DFT results

Compound; Functional; Carrier concentration n = p in the undoped material at 300 K [cm⁻³]; Carrier concentration n = p in the undoped material at 600 K [cm⁻³]; Carrier concentration n = p in the undoped material at 900 K [cm⁻³]
β-gold monoselenide; HSE06 + spin-orbit coupling; 7.3e+17; 9.3e+18; 2.9e+19